First-principles data

Mg9S8Cl14 (space group No. 2) | r²SCAN | mass per unit volume: 1.99 g/cm3 | decomposition energy (negative if stable): 70 meV atom⁻¹ | cohesive energy per atom: 3.46 eV atom⁻¹
TaNbO5 (space group No. 109) | r²SCAN | ΔHf: -3.0 eV atom⁻¹
BaTi10Tc8Ge2 (space group P4/nmm) | r²SCAN | magnetic moment: 0.0 μB per atom
La2MgO2Se2 (space group P42/nmc), (101) surface | r²SCAN+rVV10 | specific surface energy: 1.0 J/m2
TlGa3(BO3)4 (space group No. 14) | HSE06 | calculated E_gap: 4.7 eV
Pt5AlSi (113) (space group No. 123) | r²SCAN | specific surface energy: 1.9 J/m2
columbite-type NiV2O6 | r²SCAN+U+rVV10 | calculated minimum vertical gap between the valence and conduction bands: 2.28 eV
NaCaLa4Pt6As6 (space group C2) | r²SCAN | incompressibility: 104 GPa
NbAsS2 (space group No. 164) | r²SCAN | shear modulus G: 22 GPa | Young's modulus (Y): 55 GPa
Cs3TeSe (space group No. 174) | r²SCAN+rVV10 | mean atomic volume: 47 Å³ per atom
Pt5Al3 (010) (space group No. 65) | r²SCAN | specific surface energy: 1.9 J/m2
Ru8ZnGa23 (space group C2/m) | r²SCAN | magnetic moment: 0.0 μB per atom
K6TaNb5O18 (space group No. 25) | r²SCAN | ΔHf: -2.8 eV atom⁻¹
Sc2Hf5NbN8 (space group No. 194) | r²SCAN | mean atomic volume: 11 Å³ per atom
AlSi2B2O5N2(OH) (space group No. 5) | r²SCAN | mass per unit volume: 2.63 g/cm3 | cohesive energy per atom: 6.27 eV atom⁻¹
Mn8Co6Si4Bi5 (space group No. 65) | r²SCAN | mean atomic volume: 17 Å³ per atom
KZr2TiN4 (space group No. 166) | r²SCAN | incompressibility: 161 GPa
LiPt5Cu3 (2-1-13) (space group No. 162) | r²SCAN | specific surface energy: 1.7 J/m2
NaAl3Si2F18 (space group No. 164) | r²SCAN | mass per unit volume: 2.41 g/cm3 | decomposition energy (negative if stable): 55 meV atom⁻¹ | cohesive energy per atom: 5.11 eV atom⁻¹
CsIr2Al9 (space group No. 141) | r²SCAN | ΔHf: -0.4 eV atom⁻¹
CuNiF6 (space group No. 2) | HSE06 | magnetic moment: 0.1 μB per atom
MoSi7Se8S7Cl (space group P1) | optB88-vdW | mean atomic volume: 25 Å³ per atom
Tl2Zn3Mo6O16 (space group No. 166) | r²SCAN | ΔHf: -1.9 eV atom⁻¹
CoNi2 (10-11) (space group No. 194) | r²SCAN | specific surface energy: 2.4 J/m2